When the Ge–O complex (Ge<sub>Si</sub>–O<sub>i</sub>) in alpha-quartz SiO<sub>2</sub> (C1-symmetric defect with net charge +2) is calculated with HSE06 at r²SCAN's lattice, the oxygen–oxygen bond distance in the defect centre is 1.201 angstrom.